Calculated properties

Compound; Symmetry; System; Functional; Remark; Result
Cu2Al3; No. 166; -; LAK; -; density of states within about 0.4 eV of the Fermi energy 0.288 states/eV per atom
RuPd4AlI2; I4/mmm; neutral Ru vacancy, 32-atom cell; PBE+D3(BJ); -; density of states within about 0.4 eV of the Fermi energy 0.778 states/eV per atom
Mo6PtAl; Pm-3; neutral Mo vacancy, 32-atom cell; GGA-PBEsol; -; density of states within about 0.4 eV of the Fermi energy 0.752 states/eV per atom
B2NAs; No. 12; O on the N site, 25% O-doped, at a (010) biaxial strain of +3% (ordered structure's axes); GGA-PBEsol; doubtful: the k-mesh, or the interpolation on it, may be too coarse; density of states within about 0.4 eV of the Fermi energy 0.112 states/eV per atom
Nb3MoS8; R3m; -; PBE+D3(BJ); doubtful; density of states within about 0.4 eV of the Fermi energy 0.566 states/eV per atom
AgCuAl6; No. 47; Pd on the Cu site, 1-in-4 replacement; vdW-DF; doubtful; density of states within about 0.4 eV of the Fermi energy 0.311 states/eV per atom
TiN (titanium(III) nitride); No. 139; neutral Ti vacancy, +3.6% biaxial strain in the (001) plane, 32-atom supercell; rSCAN; -; density of states within about 0.4 eV of the Fermi energy 0.444 states/eV per atom
InMnO3; No. 194; neutral In antisite on the Mn site, 30-atom simulation cell; GGA-PBEsol; not the ground state; "density of states within about 0.4 eV of the Fermi energy 0.134 states/eV per atom; spin polarization P close to the Fermi level 24.23 %; total magnetic moment per cell 19.24 μ_B; largest atomic spin magnetic moment 3.031 μ_B"